Calculated properties

According to SevenNet-l3i5 (machine-learned potential), Co substituting for Ni (5-fold site) in La2Ni3IrGe4 (P-4m2) (1 in 12) has a substitution energy of 0.35 eV.
At the r²SCAN+rVV10 level, Bi substituting for Ta in Hf3TaMn4 (P4/mmm) (1 in 4) (remark: doubtful) shows a substitution energy of 1.50 eV.
According to r²SCAN, Cd replacing Sc (4-fold site) in CaMgSc4O8 (R3m, No. 160) (1/16 substitution) has a substitution energy of 7.87 eV.
At the GGA-PBEsol level, N substituting for O in CuRh2O4 (Fd-3m) (1 in 16) (remark: doubtful: the cell isn't fully relaxed) shows a substitution energy of 2.01 eV.
According to LDA, Ge replacing As (site 1 of 2) in Ga4As3Sb (Pmm2, No. 25) (1/12 substitution) (remark: doubtful: it includes the strain energy of another functional's geometry) has a substitution energy of 0.82 eV.
At the GGA-PBEsol level, Pt substituting for Cu in Ba2IrCu (R3m) (1 in 7) shows a substitution energy of -0.89 eV.
At the GGA-PBEsol level, C replacing O (site 2 of 4) in alpha-Cu3V2O8 (P-1, No. 2) (1/16 substitution) (remark: doubtful) shows a substitution energy of 3.56 eV.
According to GGA-PBEsol, Ti replacing Mg in trirutile-type MgBi2O6 (1/4 substitution) has a substitution energy of -2.98 eV.